Calculated properties

We ran r2SCAN+rVV10 with HSE06 band edges on BN(110) [F-43m] deposited on PtO₂(100) [Pnnm], fit 2 and found that its VBO (BN − PtO₂) is -0.282 eV and its CBO (BN − PtO₂) is 3.40 eV. We ran r2SCAN+rVV10 on V(110) [Im-3m] grown on TaMoN(001) [P4/nmm], fit 2 and found that its work of interfacial separation is 3.70 J/m², its shortest nearest-neighbour distance across the interface is 1.99 angstrom and its contact potential is 2.22 eV. We ran r2SCAN+rVV10 on ZrGe₂(010) [Cmcm] grown on ZrO₂(100) [P4₂/nmc] and found that its shortest nearest-neighbour distance across the interface is 2.12 angstrom and its interface dipole potential step ΔV is 1.12 eV. When NbSb₂(10-1) [C2/m] grown on ZrIr₃(111) [Pm-3m] is calculated with r2SCAN+rVV10, the work of interfacial separation is 2.55 J/m², the shortest nearest-neighbour distance across the interface is 2.53 angstrom and the contact potential is 0.0610 eV.